Simulation summary

Q: What does r2SCAN give for Tb2RuB6 (space group Pbam)?
A: The nearest neighbours (B–B) is 1.72 Å, the nearest neighbours (Ru–B) is 2.35 Å and the nearest neighbours (Tb–B) is 2.61 Å.

Q: What does r2SCAN give for Bi2AlZr3Hf3 (space group P-62m, hexagonal)?
A: The shear modulus is 58.9 GPa, the Young's modulus is 150 GPa, the Poisson ratio is 0.27, the density is 10.2 g/cm³, the hydrostatic bulk modulus is 107 GPa and the universal anisotropy index is 0.05.

Q: What does r2SCAN+rVV10 give for C17H22N2O2 (space group P1, triclinic)?
A: The electron density of states mass is 2.5 m_e, the effective density of conduction states at 300 K is 9.7e+19 per cm³, the distance to the next conduction band is 0.33 eV, the hole mass is 3.8 m_e, the hole density of states mass is 4.2 m_e and the effective density of valence states at 300 K is 2.1e+20 per cm³.

Q: What does r2SCAN give for BaZr3N4 (space group P63/mmc)?
A: The interband ε2 (0.5 eV) is 14, the interband ε2 (0.75 eV) is 24, the interband ε2 (1 eV) is 20, the interband ε2 (1.25 eV) is 11, the interband ε2 (1.5 eV) is 5.5 and the interband ε2 (2 eV) is 1.3.

Task: estimate the r2SCAN+U+rVV10 result for MnTlICl2 (space group P21/m, monoclinic).
Answer: mean spins with what they induce (Mn) 5 μB

Task: estimate the r2SCAN result for Pd2Fe2Hf3As4 (space group Pm, monoclinic).
Answer: formation energy -0.7 eV/atom

Task: estimate the r2SCAN result for CuRuHf4 (space group P4/mmm, tetragonal).
Answer: states at the Fermi level 0.67 per eV per atom

Q: What does r2SCAN+U give for K2BaNpF8 (space group I-4m2)?
A: The volume is 18 Å³/atom.

Q: What does r2SCAN give for Sn2Pt2Ba (space group P4/nmm, tetragonal)?
A: The colour CIELAB (L*) is 82, the colour CIELAB (a*) is -1, the colour CIELAB (b*) is 16 and the colour CIELAB (C*) is 16.

Q: What does r2SCAN give for Al2Au2Cu3 (space group C2/m, monoclinic)?
A: The states at Fermi level with spin-orbit coupling is 0.26 per eV per atom.

As measured, GdCl3·6H2O (P2/c) has a density of 2.424 g/cm³ (273 K).
Task: estimate the r2SCAN+rVV10 result for GdCl3·6H2O (space group P2/c, monoclinic).
Answer: energy above hull 0.0 meV/atom, cohesive energy 3.83 eV/atom and density 2.58 g/cm³

Q: What does r2SCAN give for AgAuZn3 (space group Cmcm)?
A: The mean Bader basin volume (Ag) is 18.7 Å³, the mean Bader basin volume (Au) is 22.7 Å³ and the mean Bader basin volume (Zn) is 13.3 Å³.